DFT results

hydroxylated anatase TiO₂(001) at a terminal OH coverage of 4.7 nm⁻², surface Ti atom (bonded to 5 O, and to Cl of the adsorbate; 1.5 Å below the adsorbate-free surface's top heavy atom) beside the adsorbed product of the step O-H* + TiCl4 → O-TiCl3* + HCl, coverage 0.78 per nm² by HSE06 ΔSCF on r2SCAN+rVV10 geometries (remark: its lab check passed, but had no case like this; the real surface's full reconstruction is left out; the product may have lower forms; less sure, as electrons probably drifted into a level that the hole pulls down; less sure for a transition metal in a compound) => Ti 2p3/2 CLS relative to the substrate component 0.00 eV
bare TiN(100), surface Ti atom (bonded to 5 N, and to Al of the adsorbate; 0.1 Å below the adsorbate-free surface's top heavy atom) beside the adsorbed product of the step AlCl3 → AlCl2* + Cl*, coverage 0.86 per nm² by RPBE ΔSCF on r2SCAN+rVV10 geometries (remark: its lab check passed, but had no case like this; the product may have lower forms) => Ti 2p3/2 CLS relative to the substrate component -0.11 eV